At the RPBE ΔSCF on r2SCAN+rVV10 geometries level, a surface Ir atom (bonded to 9 Ir, and to Mo of the adsorbate; 0.2 Å above the adsorbate-free surface's top heavy atom) beside the adsorbed product of the step MoF6 → MoF5* + F* on bare Ir(111) (coverage 0.98 per nm²) (remark: its lab check passed, but had no case like this; the product may have lower forms) shows an Ir 4f7/2 binding energy (referenced to the Fermi level, calibrated to one measured line) of 60.90 eV and an E_B(Ir 4f7/2) − E_B(substrate Ir 4f7/2) of 0.09 eV.